First-principles data

With r²SCAN, we obtain for the recoil ejection of Zn(OH2) from the surface of rearranged form of amorphous InGaZnO4 with OH, then modified (added HF: 5.2 per nm²) (kick along the outward normal to the group Zn(OH2) as a whole, which has 2 Zn-O and 2 Zn-F bonds to the surface and whose Zn lies 2.09 Å below the highest atom, 1.16 nm² cell at 0 K) (remark: a learned potential made the glass) a pre-recoil average Bader net charge of the fluorine atoms bonded to it of -0.79 e and a pre-recoil average Bader net charge of the oxygen atoms bonded to it of -1.27 e.